Simulation summary

Formula, Case, Functional, Remark, TS Ti···C distance (bond cleavage) [Å], "dTS(C-H), forming bond [Å]", Modulus of the imaginary harmonic frequency of the transition structure on a rigid slab [cm-1], net adsorbate charge at the transition state from Bader analysis [e], Zero-point energy contribution to the forward activation barrier [eV]
Ti(CH3)Cl3* + H* → TiCl3* + CH4* at the Al-terminated (110) facet of Al3Ti with 17.1 H per nm² already preadsorbed, cell cross-section 1.4 nm^2, rev-vdW-DF2, "the layer rearranges into a higher form than its reference, and a lower one may exist; the search may have missed a lower arrangement of the layer", 2.26, 1.51, 891, -1.51, 0.02